| compound | space group | system | method | result |
|---|---|---|---|---|
| CdCr2O4 (cadmium dichromium tetraoxide) | Fd-3m | at the lattice parameters of CoCr2O4 | PBEsol | mean NN distance 1.926 angstrom; mean distance between the cadmium site and the 4 closest atoms 2.020 angstrom |
| ZrVN2 | P-6m2 | at the lattice parameters of ZrTiN2 | PBE | mean NN distance 2.189 angstrom; mean distance between the vanadium site and the 6 closest atoms 2.160 angstrom |